Computed values

We ran r²SCAN+rVV10 on the (001) surface plane of CuAu-ordered copper aluminium disulphide and found that its valence band maximum below the vacuum level is 4.93 eV.
When NbTi<sub>5</sub>N<sub>4</sub> [Pmmm] is calculated with r2SCAN, the formation enthalpy is -1.58 eV atom⁻¹.
We ran r2SCAN on the (0001) surface of NiIrSb [P63/mmc] (no spin) (remark: perhaps lowered by a distortion) and found that its specific surface energy is 0.49 J/m2.
When HfCu<sub>2</sub>Ba<sub>2</sub>S<sub>5</sub> [C2/m] is calculated with r2SCAN, the formation enthalpy is -1.66 eV atom⁻¹.
When AcCuO3 (actinium copper oxide) [Pm-3m] is calculated with r²SCAN+U, the formation enthalpy is -2.28 eV atom⁻¹.
We ran vdW-DF3-opt2 on PbSnSeS [Cm] and found that its atomic volume is 26.2 A^3/atom.
When AlTi36N40 [P-4] is calculated with r2SCAN, the formation enthalpy is -1.88 eV atom⁻¹.
When In<sub>26</sub>CuAs<sub>26</sub>I [R3m] is calculated with HSEsol, the calculated density is 5.70 g/cc and the ΔE vs. competing phases is 20 meV/atom.
We ran the study of doping limits (r²SCAN, against HSE06's band edges) on BaNiO2 (barium nickel oxide) [Pnma] and found that its E<sub>F</sub> − E<sub>V</sub> at the p-type doping limit is -1.06 eV and its n-type doping limit below the CBM is 0.93 eV.
When C<sub>5</sub>O<sub>10</sub>BCl<sub>3</sub> [P1] is calculated with r²SCAN+rVV10, the formation enthalpy is -1.32 eV atom⁻¹.
When the (001) surface plane of SnSr<sub>3</sub>SeS<sub>3</sub> [Cm] is calculated with r2SCAN, the specific surface energy is 0.36 J/m2.
We ran G0W0@r²SCAN on Sc<sub>2</sub>BeMgO<sub>5</sub> [Pbam] and found that its calculated E<sub>g</sub> (G0W0) is 7.15 eV.
We ran HSE06 on Mo<sub>6</sub>ThTe<sub>8</sub> [R-3] and found that its calculated direct gap E<sub>g</sub>^dir is 0.85 eV and its bandgap calculated with spin–orbit coupling (SOC) is 0.66 eV.
When Al<sub>3</sub>MoZr<sub>2</sub> [P6<sub>3</sub>/mmc] (compare: mixture) is calculated with LDA, the V<sub>LDA</sub> is 17.16 A^3/atom, the LDA formation energy is -0.397 eV atom⁻¹ and the maximum local magnetic moment (LDA) is 0.00 μ_B.
When BaBi2S4 [C2/c] is calculated with r2SCAN, the net magnetic moment μ is 0.00 Bohr magnetons per atom.
When the (0001) surface plane of NbSeO<sub>3</sub>F<sub>3</sub> [P3] is calculated with r²SCAN+rVV10 (remark: may be polar), the specific surface energy is 0.65 J/m2.
When Bi<sub>2</sub>Cs<sub>4</sub>O<sub>5</sub> [P-1] is calculated with HSE06, the calculated direct gap E<sub>g</sub>^dir is 3.67 eV.
When Ti<sub>2</sub>Ge [I4/mmm] is calculated with r2SCAN, the atomic volume is 16.3 A^3/atom.
We ran r2SCAN on Hf<sub>2</sub>CN<sub>4</sub> [P-3m1] and found that its formation enthalpy is -1.29 eV atom⁻¹.
We ran r2SCAN on Mo<sub>3</sub>Rh<sub>2</sub>O<sub>12</sub> [Pbcn] and found that its net magnetic moment μ is 0.00 Bohr magnetons per atom.
We ran r²SCAN+D4 on MoBi<sub>3</sub>O<sub>6</sub>Cl<sub>3</sub> [P2<sub>1</sub>/m] and found that its formation enthalpy is -1.63 eV atom⁻¹.
When the (111) surface plane of Ga<sub>2</sub>Ni [Fm-3m] (no spin) is calculated with r2SCAN, the specific surface energy is 1.24 J/m2.
We ran r²SCAN+U on K<sub>2</sub>MnSO<sub>4</sub>F<sub>3</sub> [Pbcn] and found that its calculated density is 2.88 g/cc and its ΔE vs. competing phases is -21 meV/atom. Experiment gives it a density of 2.87 g/cm³ (single crystal, X-ray density).
We ran r²SCAN+D4 on Hf<sub>3</sub>Lu<sub>8</sub>Se<sub>18</sub> [Cm] and found that its calculated density is 7.29 g/cc and its ΔE vs. competing phases is 28 meV/atom.